| formula | symmetry | case | functional | remark | result |
|---|---|---|---|---|---|
| (111) face of bare gold | - | ordered monolayer of the alkyne C12H5F17 (R-C≡CH → RCC* + ½ H2, R = 1H,1H,2H,2H-perfluorodecyl) | BEEF-vdW on rev-vdW-DF2 geometries | this kind of calculation missed its lab check; without the herringbone reconstruction | packing density with the lowest energy per molecule (out of 2.29, 2.75 and 3.43) 3.43 molecules/nm² |
| AlN | - | silicon–oxygen complex (SiAl–ON), charge +1, spin 1/2, about Cs symmetry, nucleus: Al with 4 N at 1.88 to 1.91 Å, 2.99 Å from the atom with the most spin, mean of 2 alike | hybrid DFT (HSE06) | this charge is never the stable one; the isotropic part lacks core polarization | isotropic ²⁷Al hyperfine coupling a 5.59 MHz; axial ²⁷Al hyperfine coupling b (A∥ = a + 2b) 1.13 MHz |
| Lu-doped β-Ga2O3 (C2/m, 4.17% of Ga sites substituted, 1.6×10²¹ cm⁻³) | - | periodic array of neutral dopants, site beside 6 O, at the undoped r2SCAN lattice, site symmetry m, no spin-orbit coupling | DFT (r2SCAN) | not checked against measurements | shift of the valence band edge on doping (aligned at the host's cores) -0.021 eV; spectral weight kept by the valence band edge 97 %; share of the valence band edge on Lu 0.2 %; shift of the conduction band edge on doping (aligned at the host's cores) 0.134 eV; spectral weight kept by the conduction band edge 96 %; share of the conduction band edge on Lu 1.1 % |
| Ta at the Σ7(321)[-111] symmetric tilt GB in fcc Rh | - | substituting for Rh, 3.7 solute atoms per nm² | r²SCAN + Landauer transport | this method missed its lab check on pure metals' clean boundaries; may not be converged | specific resistance added to the clean boundary's 0.124 fΩ m²; specific resistance 0.628 fΩ m²; mean electron reflection probability 59.2 %; Landauer conductance per area 0.9431 ×10¹⁵ S/m² |
| Mg/Sn co-substituted GaN in the layered hexagonal phase, kept flat, with cation-site fractions of 4.17% and 4.17%, respectively | - | stress-free, one quasi-random Ga44Mg2Sn2N48 cell | HSE06 on r²SCAN+rVV10 geometries | not checked against measurements | highest filled level relative to the wurtzite phase's (aligned at the anions) 0.50 eV; lowest empty level relative to the wurtzite phase's (aligned at the anions) 0.03 eV |
| germanium (space group Fd-3m) substitutionally doped with selenium to 3.4×10²⁰ atoms/cm³ (0.781 atomic percent) | - | periodic array of neutral dopants, at the undoped r2SCAN lattice, no spin-orbit coupling, conduction band edge taken at L | LAK on r²SCAN geometries | not checked against measurements; its carriers are neither clearly free nor bound | shift of the valence band edge on doping (aligned at the host's cores) -0.049 eV; spectral weight kept by the valence band edge 98 %; share of the valence band edge on Se 0.8 %; spin splitting of the valence band edge (minority minus majority) 0.000 eV; shift of the conduction band edge on doping (aligned at the host's cores) -0.035 eV; spectral weight kept by the conduction band edge 89 % |
| amorphous In-Zn oxide (In:Zn = 1:1) | - | Zn atom (bonded to 4 O; 3.83 Å from the defect) at interstitial H (charge -1; as a hydroxyl; nearest metals Zn at 2.6 Å, Zn at 2.6 Å, In at 2.7 Å, In at 2.7 Å and Zn at 3.0 Å) | DFT (r2SCAN) | such values missed their lab check; a learned potential made the glass; it may ionize in a larger cell; metals trap two of the electrons, and in HSE06 such forms are almost never as stable as charge +1; includes a lasting rearrangement of the glass | quadrupole coupling C_Q of ⁶⁷Zn -17.4 MHz; field-gradient asymmetry η 0.71 |
| Ge(100)-p(2×2) (clean, buckled dimers) | - | N atom (in C2H6N; bonded to 2 C, and to Ge of the surface) of the adsorbed product of the step Ti(NMe2)4 → Ti(NMe2)3* + NMe2*, coverage 0.78 per nm² | PBEsol ΔSCF on r²SCAN+rVV10 geometries | not checked against measurements; the product may have lower forms | core-level N 1s binding-energy shift (relative to N bonded to 2 C and Ti in gaseous Ti(NMe2)4) -0.30 eV |
| diamond(111):H, one H on each outermost C | - | etch step (*C)3CH + O(g) → (*C)3C• + OH(g) (O• taking H), 0.88 nm² cell | r²SCAN+rVV10 | the gas has taken charge in one state, which semilocal DFT tends to put too low | zero-point correction to the adsorption energy before reaction 0 eV |
| N2H4(ads) → NH2NH(ads) + H(ads) on Mo(321) at a NH precoverage of 12.6 nm⁻² | - | 1.11 nm² cell | optB88-vdW//rev-vdW-DF2 | the same calculation in rev-vdW-DF2 missed its lab check on clean surfaces' barriers; any barrier to entering the layer is left out | energy of the transition state relative to the gas-phase reactant -0.48 eV |
| Ir(111), with a quarter layer of O in fcc hollows (2×2) | - | C atom (in C3H9AlN; bonded to 3 H and N; one of 3 alike) of reacted AlH3(NMe3) (split into C3H11AlN (on Ir and O) and H (on Ir)), coverage 0.98 per nm² | r²SCAN ΔSCF on r²SCAN+rVV10 geometries | not checked against measurements; other products may be lower; the hole is probably overscreened in this small cell | core-level C 1s binding-energy shift (relative to C bonded to 3 H and N in gaseous AlH3(NMe3), after adding the adsorbate-free surface's work function) 0.52 eV; final-state (screening) part of the C 1s shift (relative to C bonded to 3 H and N in gaseous AlH3(NMe3), after adding the adsorbate-free surface's work function) -1.43 eV |
| rhombohedral LaAlO3 | R-3c | N on O's site next to a vacancy of Al, in its lowest form at each charge | DFT (r2SCAN) | rough, as the host's stress is far from linear; the pair may not be bound; the supercell may bias an open shell's anisotropy; not checked against measurements | lowest principal value of the elastic dipole (positive if it expands the crystal) (charge -3, Fermi level at the valence band top) 9.6 eV; middle principal value of the elastic dipole (positive if it expands the crystal) (charge -3, Fermi level at the valence band top) 14.5 eV; highest principal value of the elastic dipole (positive if it expands the crystal) (charge -3, Fermi level at the valence band top) 17.1 eV |
| baddeleyite-type HfO2 | - | lutetium–lanthanum complex (LuHf–LaHf), charge -1, spin 1/2, about C1 symmetry, nucleus: Hf with 7 O at 2.04 to 2.22 Å, 3.03 Å from the atom with the most spin | PBEsol on HSE06 geometries | this charge is never the stable one; the isotropic part lacks core polarization | isotropic ¹⁷⁷Hf hyperfine coupling a -6.21 MHz; axial ¹⁷⁷Hf hyperfine coupling b (A∥ = a + 2b) -0.28 MHz |
| quartz-type GeO2 | - | gold at an interstitial site (Au_i), with the pure elements as reservoirs | rev-vdW-DF2 with HSE06 band edges | a lower state may be missing; not checked against measurements | formation energy with Fermi level in mid gap 1.96 eV; most stable charge with Fermi level in mid gap 1 e |
| a-In-Ga-O (cation ratio In:Ga = 1:1) | - | Ga atom (bonded to 4 O; 2.34 Å from the defect) at two interstitial H from a split H2 (charge 0; as one H on metal and a hydroxyl; the metals nearest to either H are In at 1.8 Å, Ga at 2.3 Å, In at 2.7 Å, In at 2.7 Å and In at 2.8 Å) | DFT (r2SCAN) | not checked against measurements; a learned potential made the glass; with the core hole its sign may differ | initial-state Ga 1s binding-energy shift (relative to its element's mean in the defect-free film) -0.36 eV; initial-state Ga 1s binding-energy shift (relative to the same atom without the defect) -0.08 eV |
| SiF4(ads) → SiF3(ads) + F(ads) on Mo3Si(110) (Si termination, Si precoverage 14.8 nm⁻²) | - | 1.35 nm² cell | harmonic transition-state theory on rev-vdW-DF2 | this method missed its lab check on clean surfaces' barriers; the surface itself rearranges; the layer rearranges into a higher form than its reference, and a lower one may exist; an adsorbed state may be short-lived; the layer has a lower arrangement that the search missed | log10 of the backward rate constant in s⁻¹ (300 °C, per site at unit coverages) -1.1 |
| clean GaN(10-10) | - | band of the umbrella of CH3 bonded to N (mixed with the antisymmetric deformation of CH3 bonded to N; antisymmetric deformation of CH3 bonded to Si; the higher in wavenumber of 2 such; one mode per cell) at the reacting site after the step SiMe3(NMe2) → SiMe3* + NMe2*, 1.0 nm² cell | rev-vdW-DF2 | not checked against measurements; the product may have lower forms | infrared intensity (per cell, field normal to the surface) 0.0 km/mol |
| anatase TiO2 | - | bromine at an interstitial site (Br_i), in the lowest form on its migration path | hybrid DFT (HSE06) | not checked against measurements | lowest principal value of the elastic dipole (positive if it expands the crystal) (charge +1, Fermi level at the valence band top) 14.9 eV; middle principal value of the elastic dipole (positive if it expands the crystal) (charge +1, Fermi level at the valence band top) 17.1 eV; highest principal value of the elastic dipole (positive if it expands the crystal) (charge +1, Fermi level at the valence band top) 18.2 eV |
| germanium dangling bond back-bonded to three O atoms with an F atom added, near the interface of GeO2 on germanium(001) | - | 3.6 Å into the amorphous GeO2 from interface 2 | DFT (r2SCAN) | one site in one model; a nearby site is lower; a lower state of another sort isn't counted; the site was built around H, so may be tight; a lower structure may be missing; not checked against measurements | binding energy (positive if bound) relative to interstitial F 4.5 Å into the amorphous GeO2 (Fermi level at the VBM of Ge) 2.07 eV; binding energy (positive if bound) relative to interstitial F 4.5 Å into the amorphous GeO2 (Fermi level at mid-gap of Ge) 1.94 eV; binding energy (positive if bound) relative to interstitial F 4.5 Å into the amorphous GeO2 (Fermi level at the CBM of Ge) 1.81 eV |
| Mo2C | Pbcn | sulfur at an interstitial site (S_i), most stable site, S taken from S2 gas | r²SCAN+rVV10 on rescaled r²SCAN geometries | not checked against measurements; the lowest interstitial has a host atom off its site, which may take a high barrier to reach; in the undisturbed crystal it would dissolve less, bind to vacancies more strongly and perhaps move faster | solution energy (without zero-point energy) 2.20 eV; solution energy (with zero-point energy from r2SCAN) 2.25 eV |
| interstitial O near the interface of HfO2 on Si(001) | - | 0.6 Å into the Si from interface 2, the lower (001) face of Si against HfO2, bonded to 2 Si at charge 0, bonded to 1 Hf + 1 Si at charge -2 | DFT (r2SCAN) | one site in one model; one charge is only metastable; its rebonding leaves an atom further out short of a bond; its depth differs with its charge; the same calculation in HSE06 missed its lab check | transition level above valence band of Si (0/-2) 1.09 eV |
| hexagonal La2O3 | P-3m1 | Ge on La's site, net spin 0 μB at charge +1 and 1 μB at charge 0 | DD-r²SCAN | one charge is never the lowest (negative U); such values missed their lab check | relaxation energy (charge +1, from the geometry of charge 0) 2.06 eV; Huang Rhys factor (charge +1, from the geometry of charge 0) 60; effective phonon energy (charge +1, along the +1/0 configuration coordinate) 32 meV; effective phonon energy (charge 0, along the +1/0 configuration coordinate) 32 meV |
| surface step SiH3N(CH3)2* → SiH2N(CH3)2* + H* on the Ni termination of δ-Ni2Si(100) (cell axes b < a < c) covered beforehand with 2.9 PF3 per nm² | - | 1.05 nm² cell | rev-vdW-DF2 | the layer rearranges into a higher form than its reference, and a lower one may exist | Si-H distance in the transition state (breaking bond) 2.02 Å; magnitude of the transition state's imaginary frequency (rigid slab) 323 cm-1; net Bader charge on the adsorbate in the transition state 0.22 e; zero-point correction to the forward barrier -0.09 eV |
| TaAl3 | I4/mmm | D022 structure, under a constant hydrostatic pressure of 4 GPa, in tension along [001], other stresses relaxed, stress and strain counted from the hydrostatic state | DFT (r2SCAN) | past the first instability in r2SCAN | strain enthalpy (at 32.5% tensile strain) 837.3 meV/atom |
| a Si vacancy near the interface of SiO2 on Si(001) under 1.5% biaxial tension | - | 2.1 Å into the Si from interface 1, at a site bonded to 4 Si | HISS | one site in one model; the defect moves or rebonds away from this site; includes a wider rearrangement of the stack; its rebonding leaves an atom further out short of a bond; the same calculation in HSE06 missed its lab check | effective correlation energy U (charge 0) 0.43 eV |
| protonolysis reaction W(NH2)2Cl4(g) + NH3(g) → W(NH2)3Cl3(g) + HCl(g) | - | - | r²SCAN-D4//ωB97X-D3(BJ) | the same calculation in ωB97M-V missed its lab check on activation energies | transition-state enthalpy at 298 K (relative to the separated reactants, singlet path, step 1 of 2) 18.6 kJ/mol |
| H3PO4-mediated Si–N bond breaking with H3O⁺ participation in the Si(NH2)2(OH)-NHSiH3 cluster model of SiN_x in aqueous media | - | 3 further explicit waters, etchant at 1 mol/L, its parts already together, associative path | LC-ωPBE-D3(BJ)/SMD//B3LYP-D4 | this method missed its lab check | Gibbs energy of the third intermediate relative to the separated reactants (adduct, 25 °C) -75.2 kJ/mol |
| GaAs | - | selenium–nitrogen complex (SeAs–NAs), charge 0, spin 1/2, about Cs symmetry, nucleus: Se with 4 Ga at 2.53 to 2.70 Å, part of the defect, 2.7 Å from the atom with the most spin | r²SCAN on HSE06 geometries | this charge is never the stable one; the cell is far too small for this state | net spin on the atom (in its Voronoi cell) 0.017 electrons |
| an extra Au atom in organosilicate glass (SiCOH) with one methyl group to each Si | - | charge +1, Fermi level at mid-gap, mean over cells' lowest sites | r²SCAN+rVV10 on r²SCAN geometries | not checked against measurements; the glass is a bond-switching model | solution energy (against bulk Au) 3.37 eV; solution energy (against a free Au atom) -0.45 eV |
| bare WC(0001), ending in W | - | ordered monolayer of the amine C12H27N (R-NH2 → RNH2*, R = dodecyl), 3.9 molecules per nm², 2 per cell | optB88-vdW on rev-vdW-DF2 geometries | this kind of calculation missed its lab check; such changes were mostly too negative; noisy by about 0.05 eV | change in work function on coating -2.60 eV |
| first intermediate in the cleavage of the Hf–O bond of the HfO2 cluster model Hf(OH)3-OHf(OH)3 by HF in aqueous solution | - | no further explicit waters, etchant at 1 mol/L, a path on which the metal first binds the new group; at this point: with the bond whole and a new group other than water on the metal | ωB97M-V/SMD//B3LYP-D4 | - | Hf-O Wiberg bond order (bond to the leaving group) 0.82; intrinsic atomic orbital charge on the central Hf 1.84 e; intrinsic atomic orbital charge on the leaving O -0.86 e; Hf-F Wiberg bond order (new bond) 0.69 |
| α-Al2O3 | R-3c | vacancy–fluorine complex (VO–FO), net spin 0 μB at charge +1 and 1 μB at charge 0, in a metastable form at charge +1 | DD-r²SCAN | such values missed their lab check | relaxation energy (charge +1, from the geometry of charge 0) 1.80 eV; Huang Rhys factor (charge +1, from the geometry of charge 0) 41; effective phonon energy (charge +1, along the +1/0 configuration coordinate) 38 meV; relaxation energy (charge 0, from the geometry of charge +1) 1.86 eV; Huang Rhys factor (charge 0, from the geometry of charge +1) 38; effective phonon energy (charge 0, along the +1/0 configuration coordinate) 43 meV |